formula  space group  system  functional  remark  result  observed
rhombohedral Ni2PdPt(11-20) slab  R3m, no. 160  5.3 Å slab  HSE  -  density of states within about 0.2 eV of the Fermi energy 0.273 states/eV per atom; spin polarisation near the Fermi level -4.77 %; largest single-site spin moment (m_max) 1.441 Bohr magnetons  -
monoclinic GaHK  C2/m, no. 12  barium incorporated on the potassium sublattice, on 1 of 24 sublattice sites  GGA-PBEsol  doubtful  net spin magnetic moment per cell 0.225 Bohr magnetons; largest single-site spin moment (m_max) 0.008 Bohr magnetons  -
monoclinic B3CaN5PSr4  Pm, no. 6  widely separated impurity pair  r²SCAN  -  minimum P–P separation 4.444 angstrom  -
cubic molybdenum dioxide(3 1 1) slab  Fm-3m, no. 225  8.9 Å slab  GGA-PBEsol  -  work function φ 4.59 eV  MoO2 (P21/c): work function = 5.9 eV (photoemission spectroscopy)
orthorhombic CaCu2GaGe  Imm2, no. 44  -  r²SCAN  -  unit-cell parameter a 4.040 angstrom; b lattice parameter 4.118 angstrom; unit cell dimension c 10.44 angstrom  -
Zn5S2SeTe2  Cm  (010) surface, 8.1 Å film  HSE12  -  theoretical E_gap 3.34 eV  -
antifluorite lithium oxide(3 1 1) slab  -  13.8 Å slab  r2SCAN+D3(BJ)-ATM  -  ionization potential 4.32 eV  -
hexagonal NiSnY(10-10) slab  P-62m, no. 189  12.5 Å slab  optPBE-vdW  doubtful: it includes the strain energy of another functional's geometry  surface energy σ 1.42 J/m2  -
c-titanium disulfide  -  lanthanum incorporated on the titanium sublattice, on 1 of 16 sublattice sites  HSE  -  theoretical widest DOS gap near the Fermi level EF 0.272 eV; theoretical highest occupied to lowest unoccupied eigenvalue gap 0.000 eV  undoped TiS2 (CdI2 type, P-3m1): band gap = 0.3 eV (single crystal)
orthorhombic Ba2In3MgPd4  C222, no. 21  lanthanum incorporated on the barium sublattice, on 1 of 6 sublattice sites  PET-OMat-S (machine-learned potential)  -  energy of substitution -0.21 eV  -
scheelite-type yttrium orthovanadate  -  neutral vanadium on the yttrium site, cell size N_atoms = 24  r²SCAN  -  mean outward NN displacement Δr around the defect -0.043 angstrom; largest displacement of a host atom 0.147 angstrom  -
orthorhombic HKPd  Cmcm, no. 63  -  r2SCAN+SOC  -  electron band mass 0.50 m₀  -
monoclinic ordered Ga0.8Al0.2Sb  Cm, no. 8  -  LDA  -  theoretical highest occupied to lowest unoccupied eigenvalue gap 0.051 eV  -
orthorhombic germanium disulfide(0 1 0) slab  Fdd2, no. 43  20.7 Å slab  HISS  -  ionization potential 7.42 eV  -
hexagonal AsPt(10-10) slab  P6_3/mmc, no. 194  10.1 Å slab  PET-MAD-S 1.6 (machine-learned potential)  -  surface energy σ 0.67 J/m2  -
monoclinic CdMg2Te3  Cc, no. 9  bismuth incorporated on the tellurium sublattice (site 1 of 3), on 1 of 18 sublattice sites  GGA-PBEsol  -  net spin magnetic moment per cell 1 Bohr magnetons; largest single-site spin moment (m_max) 0.249 Bohr magnetons  -